[scalar-relativistic LDA] pair of neutral Br and Ba atoms in vacuum, lowest electronic state found, head-on collision, vs. center-of-mass energy (remark: not checked against measurements): distance of closest approach (at 1 eV) = 2.040 Å, distance of closest approach (at 3 eV) = 1.965 Å, distance of closest approach (at 10 eV) = 1.795 Å, distance of closest approach (at 30 eV) = 1.553 Å, distance of closest approach (at 100 eV) = 1.234 Å, distance of closest approach (at 300 eV) = 0.945 Å
[scalar-relativistic MP2] pair of neutral Mo and Hf atoms in vacuum, lowest electronic state found, head-on collision, vs. center-of-mass energy (remark: not checked against measurements; lacks spin-orbit coupling, which matters here; less sure, as one determinant describes the pair poorly; far from CCSD(T), as second order isn't enough): distance of closest approach (at 1 eV) = 1.644 Å
[scalar-relativistic PBE0] pair of neutral Be and Sn atoms in vacuum, lowest electronic state found, head-on collision, vs. center-of-mass energy (remark: not checked against measurements): distance of closest approach (at 1000 eV) = 0.3685 Å, distance of closest approach (at 3000 eV) = 0.2299 Å
[scalar-relativistic CCSD(T)] pair of neutral He and Ne atoms in vacuum, lowest electronic state found, head-on collision, vs. center-of-mass energy (remark: the same calculation in r2SCAN missed its lab check on noble gases' repulsion below 80 eV): distance of closest approach (at 1000 eV) = 0.139 Å, distance of closest approach (at 3000 eV) = 0.0653 Å
[scalar-relativistic MP2] pair of neutral Fe and Ag atoms in vacuum, lowest electronic state found, head-on collision, vs. center-of-mass energy (remark: not checked against measurements): distance of closest approach (at 3 eV) = 1.789 Å, distance of closest approach (at 10 eV) = 1.577 Å, distance of closest approach (at 100 eV) = 1.052 Å, distance of closest approach (at 300 eV) = 0.819 Å, distance of closest approach (at 1000 eV) = 0.605 Å, distance of closest approach (at 3000 eV) = 0.430 Å
[scalar-relativistic MP2] pair of neutral Cu and Rb atoms in vacuum, lowest electronic state found, head-on collision, vs. center-of-mass energy (remark: not checked against measurements): distance of closest approach (at 1 eV) = 1.963 Å, distance of closest approach (at 3 eV) = 1.780 Å, distance of closest approach (at 10 eV) = 1.529 Å, distance of closest approach (at 30 eV) = 1.289 Å, distance of closest approach (at 100 eV) = 1.023 Å, distance of closest approach (at 300 eV) = 0.805 Å
[scalar-relativistic LDA] pair of neutral Br and In atoms in vacuum, lowest electronic state found, head-on collision, vs. center-of-mass energy (remark: not checked against measurements): distance of closest approach (at 1000 eV) = 0.666 Å, distance of closest approach (at 3000 eV) = 0.4711 Å
[scalar-relativistic r2SCAN] an isolated pair of neutral Li and Xe atoms, lowest electronic state found, head-on collision, by centre-of-mass energy (remark: not checked against measurements): distance of closest approach (at 1 eV) = 2.155 Å, distance of closest approach (at 3 eV) = 1.830 Å, distance of closest approach (at 10 eV) = 1.476 Å, distance of closest approach (at 30 eV) = 1.136 Å, distance of closest approach (at 100 eV) = 0.794 Å, distance of closest approach (at 300 eV) = 0.555 Å
[scalar-relativistic PBE0] pair of neutral H and Sr atoms in vacuum, lowest electronic state found, head-on collision, vs. center-of-mass energy (remark: not checked against measurements): distance of closest approach (at 1000 eV) = 0.1773 Å, distance of closest approach (at 3000 eV) = 0.0933 Å
[scalar-relativistic r2SCAN] pair of neutral Ni and Cu atoms in vacuum, lowest electronic state found, head-on collision, vs. center-of-mass energy (remark: not checked against measurements): distance of closest approach (at 1 eV) = 1.656 Å, distance of closest approach (at 3 eV) = 1.563 Å, distance of closest approach (at 10 eV) = 1.393 Å, distance of closest approach (at 30 eV) = 1.195 Å, distance of closest approach (at 100 eV) = 0.961 Å, distance of closest approach (at 300 eV) = 0.746 Å
[scalar-relativistic MP2] pair of neutral Ne and Lu atoms in vacuum, lowest electronic state found, head-on collision, vs. center-of-mass energy (remark: not checked against measurements; less sure, as one determinant describes the pair poorly): distance of closest approach (at 100 eV) = 0.932 Å
[scalar-relativistic PBE0] pair of neutral S and W atoms in vacuum, lowest electronic state found, head-on collision, vs. center-of-mass energy (remark: not checked against measurements; lacks spin-orbit coupling, which matters here): distance of closest approach (at 1 eV) = 1.647 Å, distance of closest approach (at 3 eV) = 1.597 Å, distance of closest approach (at 10 eV) = 1.479 Å, distance of closest approach (at 30 eV) = 1.301 Å, distance of closest approach (at 100 eV) = 1.048 Å, distance of closest approach (at 300 eV) = 0.815 Å